Computed values

Ni₃In₂S₂ (space group R3̄m, #166) by r²SCAN -> electron–phonon coupling constant times mean square phonon energy 142.5 meV², ω_log (r2SCAN, with any SOC correction) 17.0 meV
Na₃Tl (space group I4/mmm, #139) by Eliashberg theory (on r2SCAN's linear response, with PBEsol's spin-orbit correction) -> electron–phonon coupling constant times mean square phonon energy 32.6 meV², ω_log (r2SCAN, with any SOC correction) 5.1 meV